Calculated properties

When monoclinic HfO8Ta2Zr (Pm, monoclinic) is calculated with MACE-MPA-0 (machine-learned potential), the heat of formation is -3.1 eV per atom.